{"compound": "TaGeSi", "space_group": "I4mm", "system": "+1.5% (001) biaxial strain", "method": "GGA-PBE", "volume [Å³/atom]": 16}